O_S in freestanding 1L MoS₂ (2H phase, biaxial strain ε = +2%)
functional: HSE06 hybrid DFT
most stable charge with Fermi level in mid gap: 0.00 e
only stable charge: 0.00 e